First-principles data

Within HSE06, MnCN2 (P-6m2) is found to have a net magnetization of 0.0 Bohr magnetons per atom.